C3Hf4N (Pm-3m, No. 221) / r2SCAN+rVV10 (remark: doubtful: it includes the strain energy of another functional's geometry) / mixing energy relative to HfN and HfC in the Fm-3m structure: -65.85 meV per atom
CHf2N (P4/mmm, No. 123) / PBE (remark: doubtful: it includes the strain energy of another functional's geometry) / mixing energy relative to HfN and HfC in the Fm-3m structure: -68.38 meV per atom